DFT results

Crystal; Space group; Case; Method; Result
ordered Cs0.5Rb0.25K0.25F; P2/m; -; HSE; formation energy -2.71 eV/atom
intermetallic CoPd3; P4/mmm; ε_biax = +2% in the (001) plane, all other strains zero; PBEsol+SOC; calculated band-gap energy 0.00 eV
NiCoO2 (nickel cobalt oxide); R-3m; +1.2% isotropic strain within the (0001) plane; rigid-ion Morse (force field); volume 13.5 Å3/atom
ordered Mg0.6Hg0.4O; C2/m; -; GGA-PBEsol; ΘD (elastic) 266.1 K
TlCuHfSe3 (thallium copper hafnium selenide); Cmcm; -; r²SCAN; formation energy -1.00 eV/atom
ZnLa2; Cmcm; on the lattice of MgLa2; optB86b-vdW; density of electronic states g(E) within roughly 0.2 eV on either side of the Fermi level 1.169 states/eV per atom
ordered In0.5Al0.5Sn; P4/mmm; -; r²SCAN; density of electronic states g(E) within roughly 0.2 eV on either side of the Fermi level 0.431 states/eV per atom
Ga3NSb2; F222; -; GGA-PBEsol; density of electronic states g(E) within roughly 0.4 eV on either side of the Fermi level 0.284 states/eV per atom